DFT results

crystal  symmetry  functional  remark  ΔH$_{f}$ [eV per atom]
Pb$_{3}$SnSe$_{4}$  C2/m, monoclinic  GGA-PBEsol  -  -0.52
SnMoS$_{4}$  R3m, rhombohedral  LDA  -  -0.55
SrPdTe  P-6m2, hexagonal  AM05+SOC  -  -1.10
Nb$_{6}$VAl  Pm-3, cubic  GGA-PBEsol  -  -0.10
PdC$_{2}$  Pa-3, cubic  GGA-PBEsol  -  1.12
LuRu$_{2}$Ga$_{2}$B  P4/mmm, tetragonal  WC  doubtful: it includes the strain energy of another functional's geometry  -0.54
In$_{6}$P$_{4}$AsSb  P3m1, trigonal  HSE  -  -0.28
CdZn$_{3}$S$_{2}$Te$_{2}$  R3m, rhombohedral  r²SCAN  -  -0.65
SnPb$_{2}$SiO$_{8}$  Immm, orthorhombic  GGA-PBEsol  -  -1.49
Ca$_{2}$In  I4/mmm, tetragonal  GGA-PBEsol  -  -0.35
Mn$_{2}$CoIn  F-43m, cubic  r²SCAN  not the ground state  0.03
GeAl$_{2}$O$_{4}$  Ama2, orthorhombic  AM05  doubtful: it includes the strain energy of another functional's geometry  -2.36
MgHgZnSSe$_{2}$  Cc, monoclinic  HSE  -  -0.87
La$_{2}$AgCd$_{3}$  P-6m2, hexagonal  r²SCAN  -  -0.38
NbWSiC3  P3m1  r2SCAN+rVV10  -  0.16
Ti5Ta  P-1  GGA-PBEsol  -  0.06
YPd$_{5}$Te  P4/mmm, tetragonal  LDA  -  -0.63
Cd$_{5}$Hg$_{3}$S$_{8}$  P3m1, trigonal  TPSS  doubtful: it includes the strain energy of another functional's geometry  -0.42
Pt$_{2}$PdB  Imma, orthorhombic  MS-PBEl  doubtful: it includes the strain energy of another functional's geometry  -0.17
GaGe$_{2}$Bi  I-42d, tetragonal  LDA  doubtful: it includes the strain energy of another functional's geometry  0.12
Cr3Si-type Nb$_{3}$Rh  -  LDA  -  -0.28
NbNiCuAl  P6$_{3}$mc, hexagonal  HSE  -  -0.28
Pb$_{2}$TiSnO$_{6}$  P4mm, tetragonal  GGA-PBEsol  -  -1.90
Mg$_{2}$Sc$_{6}$N  Fm-3m, cubic  r²SCAN  -  -0.50